Crystal; Space group; Functional; Result
NiPtZn2; P4/mmm; r2SCAN; "density 12.40 g/cm^3; energy relative to competing phases 32 meV/atom; cohesive energy of the solid 3.74 eV atom⁻¹; DOS at the Fermi level 0.27 per eV per atom"
Ca5Au2Te2; R-3m; r²SCAN+rVV10; cell volume per atom 31.5 A^3/atom
TaLi₂P₂; P3̄m1, No. 164; r2SCAN; cell volume per atom 15.4 A^3/atom
ZnGa2SiN4; I-42m; r2SCAN; formation energy per atom -0.80 eV atom⁻¹